1. tetragonal Y4HfPd15 (No. 123): r2SCAN Drude plasma frequency 3.99 eV, rms Fermi velocity ⟨v_F²⟩^(1/2) 6.28 ×10⁵ m/s, interconnect figure of merit ρλ 20.9 ×10⁻¹⁶ Ω m², minimum plasma frequency 3.93 eV, ħω_p (max) 4.02 eV, ρ0λ along the best axis 19.5 ×10⁻¹⁶ Ω m²
2. tetragonal CaY2Mg5 (No. 139): r2SCAN Drude plasma frequency 3.42 eV, rms Fermi velocity ⟨v_F²⟩^(1/2) 4.19 ×10⁵ m/s, interconnect figure of merit ρλ 19.3 ×10⁻¹⁶ Ω m², minimum plasma frequency 3.10 eV, ħω_p (max) 3.97 eV, ρ0λ along the best axis 15.0 ×10⁻¹⁶ Ω m²
3. tetragonal NiRhCu4 (No. 123): r2SCAN Drude plasma frequency 6.02 eV, rms Fermi velocity ⟨v_F²⟩^(1/2) 5.14 ×10⁵ m/s, interconnect figure of merit ρλ 7.75 ×10⁻¹⁶ Ω m², minimum plasma frequency 5.22 eV, ħω_p (max) 6.39 eV, ρ0λ along the best axis 6.67 ×10⁻¹⁶ Ω m²
4. tetragonal YHfPd6 (No. 123): r2SCAN Drude plasma frequency 4.02 eV, rms Fermi velocity ⟨v_F²⟩^(1/2) 7.12 ×10⁵ m/s, interconnect figure of merit ρλ 23.6 ×10⁻¹⁶ Ω m², minimum plasma frequency 4.01 eV, ħω_p (max) 4.03 eV, ρ0λ along the best axis 22.5 ×10⁻¹⁶ Ω m²
5. hexagonal ZrTiCS (No. 187): r2SCAN Drude plasma frequency 2.80 eV, rms Fermi velocity ⟨v_F²⟩^(1/2) 4.36 ×10⁵ m/s, interconnect figure of merit ρλ 30.5 ×10⁻¹⁶ Ω m², minimum plasma frequency 2.00 eV, ħω_p (max) 3.13 eV, ρ0λ along the best axis 24.8 ×10⁻¹⁶ Ω m²
6. tetragonal ScNi9Al2 (No. 123): r2SCAN Drude plasma frequency 3.22 eV, rms Fermi velocity ⟨v_F²⟩^(1/2) 2.79 ×10⁵ m/s, interconnect figure of merit ρλ 16.0 ×10⁻¹⁶ Ω m², minimum plasma frequency 2.80 eV, ħω_p (max) 3.42 eV, ρ0λ along the best axis 14.1 ×10⁻¹⁶ Ω m²
7. tetragonal Hf2Pd9Zn (No. 123): r2SCAN Drude plasma frequency 3.74 eV, rms Fermi velocity ⟨v_F²⟩^(1/2) 4.08 ×10⁵ m/s, interconnect figure of merit ρλ 17.5 ×10⁻¹⁶ Ω m², minimum plasma frequency 2.49 eV, ħω_p (max) 4.23 eV, ρ0λ along the best axis 14.8 ×10⁻¹⁶ Ω m²
8. rhombohedral AgHg6F12 (No. 148): r2SCAN Drude plasma frequency 2.39 eV, rms Fermi velocity ⟨v_F²⟩^(1/2) 6.76 ×10⁵ m/s, interconnect figure of merit ρλ 59.6 ×10⁻¹⁶ Ω m², minimum plasma frequency 2.36 eV, ħω_p (max) 2.41 eV, ρ0λ along the best axis 59.4 ×10⁻¹⁶ Ω m²
9. orthorhombic Y2PdTe (No. 63): r2SCAN+rVV10 Drude plasma frequency 2.73 eV, rms Fermi velocity ⟨v_F²⟩^(1/2) 3.14 ×10⁵ m/s, interconnect figure of merit ρλ 22.4 ×10⁻¹⁶ Ω m², minimum plasma frequency 1.63 eV, ħω_p (max) 3.50 eV, ρ0λ along the best axis 14.1 ×10⁻¹⁶ Ω m²
10. orthorhombic Ag2SbS3 (No. 44): r2SCAN+rVV10 Drude plasma frequency 2.45 eV, rms Fermi velocity ⟨v_F²⟩^(1/2) 4.77 ×10⁵ m/s, interconnect figure of merit ρλ 48.4 ×10⁻¹⁶ Ω m², minimum plasma frequency 0.85 eV, ħω_p (max) 4.01 eV, ρ0λ along the best axis 20.5 ×10⁻¹⁶ Ω m²
11. monoclinic La5YSe6 (No. 12): r2SCAN+rVV10 Drude plasma frequency 4.84 eV, rms Fermi velocity ⟨v_F²⟩^(1/2) 6.25 ×10⁵ m/s, interconnect figure of merit ρλ 14.1 ×10⁻¹⁶ Ω m², minimum plasma frequency 4.75 eV, ħω_p (max) 4.94 eV, ρ0λ along the best axis 13.7 ×10⁻¹⁶ Ω m²
12. orthorhombic Ba2AlSnTe5 (No. 36): r2SCAN+rVV10 Drude plasma frequency 1.61 eV, rms Fermi velocity ⟨v_F²⟩^(1/2) 3.28 ×10⁵ m/s, interconnect figure of merit ρλ 66.4 ×10⁻¹⁶ Ω m², minimum plasma frequency 0.65 eV, ħω_p (max) 2.01 eV, ρ0λ along the best axis 41.3 ×10⁻¹⁶ Ω m²